First-principles data

Task: estimate the r²SCAN+U result for FeAuO$_3$ (space group Pnma).
Answer: bulk elastic modulus 147 GPa

Task: estimate the r²SCAN+U+rVV10 result for TiO(NO$_3$)$_2$ (titanium oxynitrate) (space group Cmc2$_1$).
Answer: net spin moment 0.00 μB per atom